Computed values

alpha-AlF3 (01-12) slab with one surplus AlF3 formula unit on the surface, ligand transfer F* + AlCl(CH3)2 → CH3* + AlFCl(CH3), which hands CH3 to the added Al atom (originally bonded to 5 F), 1.92 nm^2 surface supercell by r²SCAN+rVV10 (remark: not checked against measurements) => energy of the most strongly bound state found relative to the separated reactants -3.06 eV, E(separated products) − E(most strongly bound state found) 2.92 eV
sixfold-coordinated site on ScF3(100), ligand transfer F* + AlCl(CH3)2 → CH3* + AlFCl(CH3), which hands CH3 to a top Sc atom (originally bonded to 6 F), 1.62 nm^2 surface supercell by r²SCAN+rVV10 (remark: not checked against measurements) => energy of the most strongly bound state found relative to the separated reactants -2.69 eV, E(separated products) − E(most strongly bound state found) 3.38 eV